DFT results

Task: estimate the mBEEF result for As1 Bi1 Cu6 Te8 (space group Amm2, no. 38) (remark: doubtful: it includes the strain energy of another functional's geometry).
Answer: mixing energy relative to Cu$_{3}$AsTe$_{4}$ and Cu$_{3}$BiTe$_{4}$ in the I$\bar{4}$2m structure 5.663 meV/atom